Q: What does BEEF-vdW give for tetragonal AgTlSe [P4/nmm]?
A: The C<sub>13</sub> is 19.48 GPa, the C<sub>33</sub> is 24.07 GPa, the C<sub>44</sub> is 1.21 GPa and the ν<sub>VRH</sub> is 0.407.

Task: estimate the r²SCAN result for rhombohedral NbAu<sub>3</sub>SeTe<sub>3</sub> [R3m].
Answer: C<sub>13</sub> 20.21 GPa, C<sub>33</sub> 55.38 GPa, C<sub>44</sub> 19.01 GPa, ν<sub>VRH</sub> 0.266, longitudinal acoustic velocity (polycrystalline average) 2.650 km s⁻¹ and polycrystalline transverse sound velocity 1.496 km s⁻¹

Task: estimate the r²SCAN result for CaCrCoC₂ [I4̄m2, tetragonal].
Answer: C<sub>13</sub> 63.31 GPa, C<sub>33</sub> 166.8 GPa, C<sub>44</sub> 23.42 GPa, largest single-site spin moment (m<sub>max</sub>) 1.317 Bohr magnetons, ν<sub>VRH</sub> 0.286 and longitudinal acoustic velocity (polycrystalline average) 6.286 km s⁻¹

Q: What does HSE06 give for trigonal Yb<sub>2</sub>O<sub>2</sub>Te [P-3m1] (under an applied pressure of 3 GPa)?
A: The C<sub>13</sub> is 79.48 GPa, the C<sub>33</sub> is 239.6 GPa, the C<sub>44</sub> is 85.66 GPa, the ν<sub>VRH</sub> is 0.259, the longitudinal acoustic velocity (polycrystalline average) is 4.830 km s⁻¹ and the polycrystalline transverse sound velocity is 2.756 km s⁻¹.

Q: What does GGA-PBEsol give for tetragonal Sc<sub>2</sub>MgSe<sub>4</sub> [I-4]?
A: The C<sub>13</sub> is 19.60 GPa, the C<sub>33</sub> is 29.75 GPa, the C<sub>44</sub> is 11.52 GPa, the ν<sub>VRH</sub> is 0.344, the longitudinal acoustic velocity (polycrystalline average) is 3.021 km s⁻¹ and the polycrystalline transverse sound velocity is 1.472 km s⁻¹.

Q: What does GGA-PBEsol give for ZnZrN2 [I41/amd]?
A: The C<sub>13</sub> is 145.9 GPa, the C<sub>33</sub> is 155.9 GPa, the C<sub>44</sub> is 100.6 GPa, the ν<sub>VRH</sub> is 0.301, the longitudinal acoustic velocity (polycrystalline average) is 6.619 km s⁻¹ and the polycrystalline transverse sound velocity is 3.532 km s⁻¹.

Q: What does HISS give for Sr₂AsBr [R3̄m, rhombohedral]?
A: The C<sub>13</sub> is 16.85 GPa, the C<sub>33</sub> is 42.25 GPa, the C<sub>44</sub> is 16.35 GPa, the ν<sub>VRH</sub> is 0.242, the longitudinal acoustic velocity (polycrystalline average) is 3.640 km s⁻¹ and the polycrystalline transverse sound velocity is 2.123 km s⁻¹.

Q: What does GGA-PBEsol give for AuInS2 [P42/m] (remark: doubtful: it relaxed to a cell whose proportions differ from the given one's by over 8%)?
A: The C<sub>13</sub> is 4.96 GPa, the C<sub>33</sub> is 57.67 GPa, the C<sub>44</sub> is 2.78 GPa, the ν<sub>VRH</sub> is 0.262, the longitudinal acoustic velocity (polycrystalline average) is 1.676 km s⁻¹ and the polycrystalline transverse sound velocity is 0.952 km s⁻¹.